Calculated properties

* gas-phase reaction As(vinyl)3 → AsH(vinyl)2 + C2H2: transition-state theory on ωB97M(2)//PBE0-D3(BJ) (remark: not checked against measurements) log10 of the high-pressure rate constant in s⁻¹ (200 °C) -25.6, log10 of the high-pressure rate constant in s⁻¹ (300 °C) -18.9, log10 of the high-pressure rate constant in s⁻¹ (400 °C) -14.1
* the gas-phase reaction Ta(NEt)Et3 → Ta(NEt)HEt2 + C2H4: transition-state theory on ωB97M(2)//ωB97M-V (remark: not checked against measurements; the saddle lies below the separated products) log10 of the high-pressure rate constant in s⁻¹ (200 °C) -1.1, log10 of the high-pressure rate constant in s⁻¹ (300 °C) 1.2, log10 of the high-pressure rate constant in s⁻¹ (400 °C) 2.8
* gas-phase reaction Sn(NEt2)4 → Sn(NHEt)(NEt2)3 + C2H4: transition-state theory on PBE0-D3(BJ) (remark: not checked against measurements) log10 of the high-pressure rate constant in s⁻¹ (200 °C) -14.8, log10 of the high-pressure rate constant in s⁻¹ (300 °C) -9.8, log10 of the high-pressure rate constant in s⁻¹ (400 °C) -6.4
* gas-phase reaction Al(NHMe)3 → AlH(NHMe)2 + HN=CH2: transition-state theory on r²SCAN-D4//PBE0-D3(BJ) (remark: not checked against measurements; the saddle lies below the separated products) log10 of the high-pressure rate constant in s⁻¹ (200 °C) -6.6, log10 of the high-pressure rate constant in s⁻¹ (300 °C) -3.2, log10 of the high-pressure rate constant in s⁻¹ (400 °C) -0.7